DFT results

tetragonal V₂Rh₅Ge [P4/mmm] by r²SCAN => calculated density 10.55 g/cm^3, signed distance to the hull of all other phases (positive above) 59 meV/atom, crystal binding energy relative to isolated atoms 5.48 eV per atom, electronic density of states at the Fermi level N(EF) 0.59 per eV per atom
orthorhombic Zn₂GeO₄ [Pnma] by r2SCAN+rVV10 => calculated density 4.94 g/cm^3, signed distance to the hull of all other phases (positive above) 63 meV/atom, crystal binding energy relative to isolated atoms 4.44 eV per atom [experiment: Zn2GeO4 (R-3): density = 4.823 g/cm³]
monoclinic Rb₅TlSe₄ [P2₁/m] by r2SCAN+rVV10 => calculated density 4.28 g/cm^3, crystal binding energy relative to isolated atoms 2.85 eV per atom
rhombohedral Hg₄ZnS₅ [R3m] by r2SCAN+rVV10 => calculated density 7.03 g/cm^3, signed distance to the hull of all other phases (positive above) 59 meV/atom, crystal binding energy relative to isolated atoms 2.31 eV per atom
CrBe8Ge3Si4P16 [I-4] by r²SCAN => calculated density 2.89 g/cm^3, signed distance to the hull of all other phases (positive above) 47 meV/atom, crystal binding energy relative to isolated atoms 4.07 eV per atom
orthorhombic La₆BiS₄ [Cmcm] by r2SCAN+rVV10 => calculated density 6.26 g/cm^3, signed distance to the hull of all other phases (positive above) 45 meV/atom, crystal binding energy relative to isolated atoms 5.66 eV per atom, electronic density of states at the Fermi level N(EF) 0.67 per eV per atom
Pt5Ag6 [C2/m] by r²SCAN => calculated density 15.08 g/cm^3, signed distance to the hull of all other phases (positive above) 41 meV/atom, crystal binding energy relative to isolated atoms 4.18 eV per atom, electronic density of states at the Fermi level N(EF) 0.53 per eV per atom
monoclinic Bi₂TiO₅ [P2₁], no spin by r²SCAN => calculated density 7.12 g/cm^3, crystal binding energy relative to isolated atoms 4.96 eV per atom
tetragonal NdRuGe [P4/nmm] by r²SCAN => calculated density 8.31 g/cm^3, signed distance to the hull of all other phases (positive above) -33 meV/atom, electronic density of states at the Fermi level N(EF) 0.79 per eV per atom
orthorhombic CdInCrS₄ [Imma] by r2SCAN+rVV10 => calculated density 4.59 g/cm^3, signed distance to the hull of all other phases (positive above) 23 meV/atom, crystal binding energy relative to isolated atoms 3.76 eV per atom
orthorhombic Sm₂AlGe₃ [Pnma] by r²SCAN => calculated density 6.85 g/cm^3, signed distance to the hull of all other phases (positive above) 5 meV/atom, electronic density of states at the Fermi level N(EF) 0.40 per eV per atom
cubic Sc₃SeS₃ [I4₁32] by r²SCAN => calculated density 3.48 g/cm^3, signed distance to the hull of all other phases (positive above) 48 meV/atom, crystal binding energy relative to isolated atoms 5.46 eV per atom, electronic density of states at the Fermi level N(EF) 0.38 per eV per atom
Ba8Zr3Sb4O24 [I4/mmm] by HSE06 => calculated density 6.57 g/cm^3, signed distance to the hull of all other phases (positive above) -21 meV/atom
monoclinic CdZn₂Se₃ [Cc] by r²SCAN => calculated density 5.41 g/cm^3, signed distance to the hull of all other phases (positive above) 7 meV/atom, crystal binding energy relative to isolated atoms 2.74 eV per atom
orthorhombic LaSi₃N₅ [P2₁2₁2₁] by r2SCAN+rVV10 => calculated density 4.59 g/cm^3, signed distance to the hull of all other phases (positive above) -14 meV/atom, crystal binding energy relative to isolated atoms 6.28 eV per atom
tetragonal NiMn₃₁N₃₂ [I4/mmm] by r²SCAN => calculated density 6.26 g/cm^3, signed distance to the hull of all other phases (positive above) 8 meV/atom, crystal binding energy relative to isolated atoms 4.59 eV per atom, electronic density of states at the Fermi level N(EF) 0.31 per eV per atom
monoclinic Na₂NiSnO₄ [P2/m] by r2SCAN+U => calculated density 5.32 g/cm^3, signed distance to the hull of all other phases (positive above) 9 meV/atom
hexagonal Ti₃Se₄ [P6₃/m] by PBEsol => calculated density 5.25 g/cm^3, signed distance to the hull of all other phases (positive above) -36 meV/atom, electronic density of states at the Fermi level N(EF) 0.29 per eV per atom
monoclinic Be₂Sn₂As₃P [C2] by r²SCAN => calculated density 4.91 g/cm^3, signed distance to the hull of all other phases (positive above) 3 meV/atom
Zr32C16O12Cl [P2/m], no spin by r²SCAN => calculated density 6.76 g/cm^3, crystal binding energy relative to isolated atoms 7.25 eV per atom, electronic density of states at the Fermi level N(EF) 0.314 per eV per atom
orthorhombic Li₅BaAg₂ [Immm] by r2SCAN+rVV10 => calculated density 3.39 g/cm^3, signed distance to the hull of all other phases (positive above) 27 meV/atom, crystal binding energy relative to isolated atoms 2.16 eV per atom, electronic density of states at the Fermi level N(EF) 0.46 per eV per atom
monoclinic Al₇BN₈ [Cm] by r²SCAN => calculated density 3.30 g/cm^3, signed distance to the hull of all other phases (positive above) 136 meV/atom, crystal binding energy relative to isolated atoms 5.82 eV per atom
triclinic HoAu₃(NO₂)₄(NO₃)₁₆ [P1̄] by HSE06+D3 => calculated density 3.02 g/cm^3, signed distance to the hull of all other phases (positive above) 9 meV/atom
inverse perovskite Ca₃PbO by r2SCAN+rVV10 => calculated density 5.10 g/cm^3, signed distance to the hull of all other phases (positive above) -56 meV/atom, crystal binding energy relative to isolated atoms 4.32 eV per atom